Calculated properties

Crystal  Symmetry  Case  Method  Remark  Result
β-BaV₂P₄O₁₄  -  Cl on the O site (Cl_O) (site 5 of 7), 1 in 28  HSE06  -  theoretical energy separation between the highest filled and lowest empty states 0.212 eV; net spin magnetic moment per cell 9 Bohr magnetons; maximum local spin moment 2.074 Bohr magnetons
chalcopyrite ZnGeP₂  No. 122  Nb on the Zn site (NbZn), 1 in 8  PET-OMat-S+D3(BJ) (machine-learned potential)  -  energy of substitution 1.77 eV
hexagonal BaMg₆Zn₄  No. 187  neutral Mg-on-Zn antisite (MgZn) (8-fold site), 33-atom cell  r2SCAN+D3(BJ)  -  density of states within about 0.4 eV of the Fermi energy 0.388 states/eV per atom
RbTlCdSe2  C2/m  -  PBEsol  -  electron effective mass m* 0.59 m0
orthorhombic In₇NP₆  No. 44  neutral In vacancy (VIn) (site 3 of 4), 28-atom cell, from the pure elements  PBEsol  doubtful  E_form 4.46 eV
monoclinic Ca₃MgPd₈  No. 8  -  r2SCAN+D3(BJ)-ATM  -  density of states within about 0.4 eV of the Fermi energy 0.488 states/eV per atom
orthorhombic Hf₂AlSi₂  No. 71  (100) surface, 9.6 Å film  r²SCAN  -  mean distance to the closest neighbouring atom 2.574 Å; film thickness measured between the outermost atomic centers 8.158 Å; shortest interatomic distance 2.388 Å
CdHg2Te3  Cc  (010) surface, 13.8 Å film  PBEsol+D3  -  ionization energy 5.03 eV
Zr3CoNi2Al3  P-62m  (10-10) surface, 11.7 Å film  PBEsol  -  γ_surf 2.28 J/m2
TiAl₃  -  film, in (111) orientation,, about 9 Å thick  LDA  -  density of states within about 0.2 eV of the Fermi energy 0.434 states/eV per atom
monoclinic BaPdIn  No. 12  (001) surface, 11.4 Å film  r2SCAN+rVV10  -  γ_surf 0.58 J/m2
AlB2-type ZrB2  P6/mmm  Cu substituting for Zr, 25% Cu  r²SCAN  -  length of lattice vector a 3.119 Å; c 3.568 Å; average nearest-neighbor distance at the 12-coordinate dopant site 2.540 Å; per-atom volume change ΔV/V0 -2.675 %
monoclinic Pt₂S₃  No. 12  -  rVV10  -  density of states within about 0.4 eV of the Fermi energy 0.272 states/eV per atom
L11 AuCu  -  -  HSE06  -  theoretical energy gap 0.00 eV
orthorhombic HfTi₂Pt₂NiAl₃  No. 38  -  PBEsol  -  formation energy -0.83 eV atom⁻¹
Mg2GeSiO6  P21/c  (010) surface, 10.1 Å film  PBEsol  -  ionization energy 6.39 eV